First-principles data

compound & symmetry & functional & remark & result \\
\hline
rhombohedral ZnRhF6 & R-3 & r²SCAN & - & shear modulus 25.9 GPa; Young's modulus 63.5 GPa; Poisson ratio 0.23; density 4.79 g/cm³; hydrostatic bulk modulus 35.0 GPa; universal anisotropy index 2.2 \\
orthorhombic PbCrPa2O8 & Cmmm & r²SCAN & - & electron density of states mass 1.9 m_e; effective density of conduction states at 300 K 6.5e+19 per cm³; distance to the next conduction band of its spin 0.00 eV; hole mass 1.1 m_e; hole density of states mass 1.3 m_e; effective density of valence states at 300 K 3.6e+19 per cm³ \\
cubic K4BaU3O12 & Im-3m & r²SCAN & - & mean Bader charge (K) 0.87 e; mean Bader charge (Ba) 1.62 e; mean Bader charge (U) 2.99 e; mean Bader charge (O) -1.17 e \\
trigonal PmTiSbO6 & P-31c & r²SCAN & 4f levels left out & energy above hull 9 meV/atom; density 5.78 g/cm³; formation energy with spin-orbit coupling -2.809 eV/atom \\